r2SCAN+rVV10 gives the etch step F2(g) → F (on the site's neighbour Ge) + F (on the site's own Ge), with the surface's Ge-Ge (the named bond) parted (the first reaction of F2 near the Ge-Ge chain bond of (*Ge)(*GeH)2GeF) on H-Ge(110) surface with each top Ge atom singly terminated (A_cell = 1.36 nm²) (remark: its k-points omit Γ, so the gap may be too wide) a pre-reaction highest occupied energy level of the slab with respect to vacuum of -5.18 eV and an energy of the lowest unoccupied state of the initial slab, referenced to vacuum of -3.05 eV.

r2SCAN+rVV10 predicts that the etch step (*O)3SiCl + HCl(g) → (*O)2SiCl2 + *OH (HCl breaking the Si-O back bond) on α-cristobalite SiO₂(101) with a surface chlorine density of 4.9 nm⁻² (A_cell = 1.63 nm²) has a pre-reaction highest occupied energy level of the slab with respect to vacuum of -8.57 eV, an energy of the lowest unoccupied state of the initial slab, referenced to vacuum of -1.77 eV and a Δμ_⊥ per cell (initial surface → TS, outward positive) of -0.16 e Å.